First-principles data

Within HSE06, Fe2Co2SiGe (Pmn21) is found to have a net magnetic moment μ of 1.4 μB/atom.
Within HSE06, FeRu5Sn6 (C2/m) is found to have a net magnetic moment μ of 0.5 μB/atom.
Fe2Co5Ni2Pd3 (C2/m) was studied in r2SCAN, where its net magnetic moment μ equals 1.5 μB/atom.
Within vdW-DF-cx+SOC, CsCeS2 (R-3m) is found to have a net magnetic moment μ of 0.2 μB/atom.
Within MS0, VWMoGe6(100) surface (Fmm2) (9.3 Å film) is found to have a net magnetic moment μ of 0.3 μB/atom.
Within r²SCAN+rVV10, MnFeB2(010) surface (Amm2) (7.2 Å film) is found to have a net magnetic moment μ of 1.2 μB/atom.
A (100) film of EuZnSbF (about 8 Å thick) was studied in PBEsol, where its net magnetic moment μ equals 1.7 μB/atom.
Within r2SCAN, Cs2Rh2NiS4 (Fmmm) is found to have a net magnetic moment μ of 0.2 μB/atom.
Within r2SCAN, PdNi5(11-20) surface (P-6m2) (6.3 Å film) is found to have a net magnetic moment μ of 0.7 μB/atom.
Within r2SCAN, Co2NiGa3(10-10) surface (P-3m1) (7.0 Å film) is found to have a net magnetic moment μ of 0.4 μB/atom.
EuNiSi2 (Cmcm) was studied in HSE06 (remark: not the ground state), where its net magnetic moment μ equals 1.7 μB/atom.
Mn3FeB2C2 (Pm) was studied in LDA, where its net magnetic moment μ equals 0.8 μB/atom.
NaCl-type TmS was studied in PBEsol+SOC, where its net magnetic moment μ equals 0.5 μB/atom.
Within PBEsol, a (101) film of Zr3Fe2Au (about 9 Å thick (on the ordered crystal's own axes), with Co for the outermost Fe) is found to have a net magnetic moment μ of 0.2 μB/atom.
The (001) surface of HfCrAl4 (Pmma) (6.6 Å film) was studied in HSE12, where its net magnetic moment μ equals 0.6 μB/atom.
K2MnI5(100) surface (I4mm) (8.3 Å film) was studied in r²SCAN+rVV10, where its net magnetic moment μ equals 0.5 μB/atom.
Within mBEEF, a sheet of VS2 (Cmce) (4 layers) is found to have a net magnetic moment μ of 0.3 μB/atom.
Co8Au(001) surface (I4/mmm) (7.1 Å film) was studied in HISS (remark: doubtful: the cells may be in different spin or electronic states, so their differences needn't come from the stated change), where its net magnetic moment μ equals 1.7 μB/atom.
Within r²SCAN+rVV10, Ni7Al(100) surface (I4/mmm) (7.0 Å film) is found to have a net magnetic moment μ of 0.5 μB/atom.
Within PBEsol, GdCd3(0001) surface (P63/mmc) (4.9 Å film) is found to have a net magnetic moment μ of 1.9 μB/atom.
ScCo2(10-10) surface (P63/mmc) (4.1 Å film) was studied in r2SCAN, where its net magnetic moment μ equals 1.0 μB/atom.
Rb2MoWBr12 (R-3m) was studied in r2SCAN, where its net magnetic moment μ equals 0.1 μB/atom.
A (11-20) film of TiAuAl (about 11 Å thick, with Sn for the outermost Al) was studied in PBEsol, where its net magnetic moment μ equals 0.1 μB/atom.
Mn2ZnGa(110) surface (Fm-3m) (8.3 Å film) was studied in PBEsol, where its net magnetic moment μ equals 1.4 μB/atom.
Within HSE06, elpasolite Cs2NaFeCl6(110) surface (10.9 Å film) is found to have a net magnetic moment μ of 0.5 μB/atom.
Within PBEsol, UCu2Ge2(100) surface (I4/mmm) (4.0 Å film) is found to have a net magnetic moment μ of 0.5 μB/atom.
Within LDA, a sheet of Mg2MnI6 (P-31m) (1 layer) is found to have a net magnetic moment μ of 0.6 μB/atom.
RuTlF6(11-20) surface (R-3m) (3.9 Å film) was studied in r²SCAN+SOC, where its net magnetic moment μ equals 0.4 μB/atom.
Within r²SCAN+rVV10, CoPdNi(100) surface (C2/m) (15.9 Å film) is found to have a net magnetic moment μ of 1.0 μB/atom.
Within r2SCAN, Li6LaCeBi4 (C2/m) is found to have a net magnetic moment μ of 0.1 μB/atom.
CsCl-type USb was studied in MGGAC, where its net magnetic moment μ equals 1.5 μB/atom.
Within rSCAN, Ta2VMn3 (P63/mmc) (remark: doubtful) is found to have a net magnetic moment μ of 0.7 μB/atom.